Computed values

Ag₂Au₂BaSe₈Sn₂Sr [P2], biaxially strained by +2% in the (001) plane; DFT (r2SCAN); V/N: 28.8 Å³ per atom
SrCoPdO₆ (strontium cobalt palladium oxide) [P3̄1m], +2% strain along the [0001] axis, no transverse cell relaxation; DFT (PBEsol); calculated bandgap energy: 0.00 eV
TiNi₆Ga intermetallic [P4/mmm]; DFT (PBEsol); V/N: 11.1 Å³ per atom
Na₂LaYSe₄ (sodium lanthanum yttrium selenide) [P2/m]; hybrid DFT (HSE06); calculated min. direct gap: 2.839 eV
Ni₃S (nickel sulfide) [C2/m], 5 GPa; DFT (r2SCAN); average DOS within approximately ±0.2 eV of the Fermi level: 0.892 states/eV per atom
IrGe₄ (iridium germanide) [P3₁21], biaxially strained by -4.5% in the (0001) plane; DFT (r2SCAN); a-axis length: 5.955 Å; lattice parameter c: 8.032 Å; mass per unit volume: 9.751 g/cm3; average distance from each atom to its closest neighbor: 2.502 Å; minimum first-shell coordination distance d_min of Ir: 2.480 Å; distance from Ir to its farthest first-shell neighbor: 2.555 Å; vs experiment: unstrained IrGe4 (hexagonal, P3121): a = 6.211, c = 7.772 Å
IrTaO₄ (iridium tantalum oxide) [P2/c]; DFT (r2SCAN); mass per unit volume: 10.85 g/cm3; average distance from each atom to its closest neighbor: 1.969 Å; a-axis length: 4.483 Å; lattice parameter b: 5.759 Å; lattice parameter c: 5.182 Å; ∠(a, c) of the conventional cell: 90.26 deg
AuBa₂IO₂ [R3̄m]; DFT (LDA); lowest zone-center optical phonon frequency (negative if imaginary): 45.56 1/cm
O₉P₂Pt₄ [Pnma]; DFT (r2SCAN); V/N: 12.6 Å³ per atom
Ba2CaTe3 [P-3m1]; vdW-DF-cx; lowest zone-center optical phonon frequency (negative if imaginary): 56.94 1/cm
Mn₂NiAl₃ intermetallic [P4/mmm]; MACE-MPA-0 (machine-learned potential); c44: 117.5 GPa; ν_VRH: 0.270; v_L (polycrystal): 6.668 km s⁻¹; v_t (polycrystal): 3.741 km s⁻¹; θ_D from elastic constants: 528.1 K
Ag₂SnCl₆ (silver tin chloride) [R3̄]; rev-vdW-DF2; G_H: 8.98 GPa; E_VRH: 23.25 GPa; c11: 40.37 GPa; c12: 19.79 GPa; c13: 8.65 GPa
tetragonal CaTiO3 [I4/mcm]; SCAN; calculated bandgap energy: 2.77 eV; vs experiment: CaTiO3 (Pnma): band gap 3.4 eV (n-type)
Cd₂AuZn₃ intermetallic [R3̄m], biaxially strained by -1% in the (0001) plane; DFT (r2SCAN); strain component in the direction normal to (0001): 0.950 %
USb₂ (uranium antimonide) [Pnma]; v2-sregTM; calculated bandgap energy: 0.00 eV; vs experiment: USb2 (P4/nmm): band gap 0 eV (a metal, no gap)
Al₄CdSb₄Te [R3m]; SCAN+rVV10 (remark: doubtful); conduction-band effective mass: 0.34 m_0
PbAl₂SnO₆ (lead aluminum tin oxide) [Amm2]; r2SCAN+rVV10; V/N: 11.1 Å³ per atom
CaINSr [P3̄m1]; hybrid DFT (HSE06); B_0: 51 GPa
MnPdPtO₆ (manganese palladium platinum oxide) [P3̄1c], NM calculation; rev-vdW-DF2; V/N: 11.2 Å³ per atom
AsB₂Sb [Cm], +3% strain along the [100] axis, no transverse cell relaxation; WC; calculated bandgap energy: 0.53 eV
Zr₃MnAl₃Si₂ (zirconium manganese aluminum silicide) [P6̄2m]; DFT (PBEsol); c33: 241.6 GPa; c44: 121.6 GPa; ν_VRH: 0.235; v_L (polycrystal): 6.980 km s⁻¹; v_t (polycrystal): 4.106 km s⁻¹; θ_D from elastic constants: 534.0 K
VAg₃ intermetallic [Pm3̄m]; DFT (r2SCAN); net magnetization: 0.94 μB per atom
SrAsH [R3m], +0.75% biaxial strain in the (0001) plane; vdW-DF-cx; calculated min. direct gap: 1.684 eV
GeO₈Sb₂Sr [C2/m]; LAK; calculated bandgap energy: 2.37 eV
SrS [Pm-3m], at 3 GPa; DFT (r2SCAN); conduction-band effective mass: 0.36 m_0
Si2HCl5 [P21/c], at 1.5 GPa; HSE06+D3(BJ); V/N: 22.8 Å³ per atom
AsO₂Sb₂ [C2/m]; rev-vdW-DF2; V/N: 19.9 Å³ per atom
RhPdAs (rhodium palladium arsenide) [P6̄2m], +2% strain along the [0001] axis, no transverse cell relaxation; DFT (PBEsol); average DOS within approximately ±0.2 eV of the Fermi level: 0.287 states/eV per atom; total energy per atom referenced to zero strain: 3.886 meV per atom; σ_uniaxial (tensile > 0): 4.449 GPa
Lu₂ZnGe₂ (lutetium zinc germanide) [Immm]; DFT (PBEsol) (remark: without LO-TO splitting); highest Γ-point phonon frequency: 217 1/cm
Rh₂Ga₂Ge (rhodium gallium germanide) [P3̄m1]; DFT (r2SCAN); mass per unit volume: 8.933 g/cm3; average distance from each atom to its closest neighbor: 2.516 Å; a-axis length: 4.134 Å; lattice parameter c: 5.249 Å; Rh-site bond length averaged over the 11 nearest neighbours: 2.666 Å
Hf₂MoAs₆ (hafnium molybdenum arsenide) [C222]; DFT (r2SCAN) (remark: doubtful); average DOS within approximately ±0.2 eV of the Fermi level: 0.509 states/eV per atom
Ta₄Au intermetallic [I4/m]; SevenNet-0 (machine-learned potential) (remark: doubtful: it relaxed to a cell whose proportions differ from the given one's by over 8%); c44: 37.30 GPa; ν_VRH: 0.446; v_L (polycrystal): 3.463 km s⁻¹; v_t (polycrystal): 1.081 km s⁻¹; θ_D from elastic constants: 138.7 K